Simulation summary

When the (010) ZnAl3 surface in C2/m (slab thickness = 4.2 Å) is calculated with HSE06, the E_vac − E_F is 4.33 eV.
We ran rSCAN on the (10-10) caesium graphite surface in P6/mmm (slab thickness = 12.9 Å) and found that its E_vac − E_F is 2.94 eV.
When the (100) BaAg2GaSn surface in P4/nmm (slab thickness = 9.5 Å) is calculated with PBEsol, the E_vac − E_F is 3.54 eV.
We ran HSE06 on the (100) WCrB surface in Immm (slab thickness = 9.1 Å) and found that its E_vac − E_F is 4.43 eV.
When the (101) surface of Pt4Pd5Ge4 in I4/m (3.7 Å film) is calculated with HISS, the E_vac − E_F is 4.79 eV.
When the (11-20) Ti3Ru4Zn surface in R-3m (slab thickness = 6.4 Å) is calculated with r2SCAN, the E_vac − E_F is 4.63 eV.
When the (101) CeRuAsO surface in P4/nmm (slab thickness = 7.2 Å) is calculated with r2SCAN (remark: doubtful: the cell isn't fully relaxed), the E_vac − E_F is 2.99 eV.
We ran r2SCAN on the (101) Nb5WMn4 surface in P4/mmm (slab thickness = 12.0 Å) and found that its E_vac − E_F is 3.96 eV.
We ran PBEsol on the (110) surface of TiPdNiGa in F-43m (6.4 Å film) and found that its E_vac − E_F is 4.30 eV.
When a (001) slab of WAl (thickness: approx. 11 Å) is calculated with PBEsol, the E_vac − E_F is 4.12 eV.
We ran vdW-DF3-opt1 on the (110) surface of Ti8Nb in I4/mmm (18.4 Å film) and found that its E_vac − E_F is 4.34 eV.
When the (010) MgNiSi surface in Pnma (slab thickness = 4.0 Å) is calculated with r2SCAN, the E_vac − E_F is 3.74 eV.